Within SevenNet-l3i5 (machine-learned potential), Mg2ZrTiO6 (Fm-3m) (remark: without LO-TO splitting) is found to have a highest zone-center phonon frequency of 927 cm⁻¹.
Within DFT-HSE06, CuCrHfSe4 (P2/m, monoclinic) (-1% uniaxial strain along [001]) is found to have a net magnetic moment of 0.43 μB per atom.
Within BLYP, PtPd2NiSi4 (Pm, monoclinic) (+2% biaxial strain in the (010) plane, other dimensions held) is found to have a computed band gap of 0.00 eV.
Within DFT-PBE, HfMoN2 (P-3m1, trigonal) is found to have a lattice constant a of 2.963 Å, a lattice constant c of 5.803 Å, a density of 11.38 g/cm³ and a mean distance to the nearest neighbour of 2.231 Å.
Within PET-MAD-S 1.6 (machine-learned potential), HfZrTiN3 (P3m1) (+1.2% biaxial strain in the (0001) plane) is found to have a volume of 11.3 Å³ per atom.
GeSi2O6 (C2, monoclinic) (+3% biaxial strain in the (001) plane) was studied in DFT-PBEsol, where its computed band gap equals 4.41 eV.
Within revPBE, a nanosheet of P (phosphorus) (+0.8% biaxial strain in its plane) is found to have an energy relative to the unstrained cell of 1.133 meV/atom and a mean in-plane stress, positive in tension of 0.579 N/m.
Mg3Mn4O7 (Immm, orthorhombic) (-3.6% biaxial strain in the (100) plane) was studied in DFT-PBEsol, where its longest distance from Mg to its first shell of neighbours equals 2.169 Å and its strain normal to the (100) plane equals 2.674 %.
CrMoNi6 (P-6m2, hexagonal) (at 2.5 GPa) was studied in PET-OMat-S (machine-learned potential), where its volume equals 11.4 Å³ per atom.
Within DFT-PBEsol, SrAgSF (P4/nmm, tetragonal) (-3.6% uniaxial strain along [001]) (remark: without LO-TO splitting) is found to have a highest zone-center phonon frequency of 311 cm⁻¹.
Within vdW-DF-cx, CdSbSnBr (Pmmn, orthorhombic) is found to have a computed band gap of 0.00 eV.
CaZnTe2Se8 (I-4, tetragonal) (at 4 GPa) was studied in DFT-PBE, where its density of states within about 0.4 eV of the Fermi level equals 0.465 states/eV per atom.
W2MoS6 (P3m1) (+1.5% biaxial strain in the (0001) plane) was studied in GFN1-xTB (tight binding) (remark: doubtful: it relaxed to a cell whose proportions differ from the given one's by over 8%), where its volume equals 17.5 Å³ per atom.
Within MACE-MPA-0 (machine-learned potential), InGaB2N4 (Pm, monoclinic) is found to have a bulk modulus of 138 GPa.
Within DFT-PBEsol, Nb4CN3 (P-3m1, trigonal) is found to have a lattice constant a of 2.984 Å, a lattice constant c of 10.94 Å, a density of 8.379 g/cm³, a mean distance to the nearest neighbour of 2.183 Å, a shortest distance from Nb to its first shell of neighbours of 2.178 Å and a longest distance from Nb to its first shell of neighbours of 2.235 Å.
MnFeCo2Ni4 (C2/m, monoclinic) (-1.2% uniaxial strain along [001]) was studied in DFT-PBEsol, where its density of states within about 0.2 eV of the Fermi level equals 1.057 states/eV per atom, its spin polarisation near the Fermi level equals -13.04 %, its largest spin moment on one atom equals 2.759 μB, its energy relative to the unstrained cell equals 1.315 meV/atom and its uniaxial stress, positive in tension equals -3.525 GPa.
Within DFT-r2SCAN, Lu3La3Ga2O10 (Fmm2, orthorhombic) is found to have a mean electron effective mass of 1.24 electron masses.
Within DFT-PBE, ordered Sn0.2Si0.8C (I-4m2, tetragonal) is found to have a formation energy of 0.01 eV per atom.
Within DFT-PBEsol, Nb5MoN6 (P-6m2) (-0.8% biaxial strain in the (0001) plane) is found to have a volume of 10.4 Å³ per atom.
Within DFT-r2SCAN, SrCu2Sb2 (P4/nmm, tetragonal) (+1% biaxial strain in the (001) plane) is found to have a strain normal to the (001) plane of -1.040 %.
Measurements on unstrained HfO2 (phase not stated) find an electronic permittivity of 4 (from refractive index squared). HfO2 (hafnia) (P4_2/nmc, tetragonal) (-1.5% biaxial strain in the (110) plane) was studied in DFT-PBE, where its lowest optical phonon at the zone centre (negative if imaginary) equals 75.91 cm⁻¹ and its mean electronic relative permittivity equals 5.054.
Pb2HfZrO6 (I4mm, tetragonal) (-2% biaxial strain in the (110) plane) was studied in DFT-PBEsol, where its hole mass (harmonic mean over directions) equals 0.509 m_e, its energy relative to the unstrained cell equals 11.66 meV/atom and its mean in-plane stress, positive in tension equals -6.630 GPa.
LiAsCr4O8 (Imm2) was studied in DFT-r2SCAN (remark: doubtful: it includes the strain energy of another functional's geometry), where its formation energy equals -2.12 eV per atom.
hexagonal boron nitride (+2.4% biaxial strain in the (0001) plane) was studied in DFT-r2SCAN, where its mean electron effective mass equals 0.54 electron masses.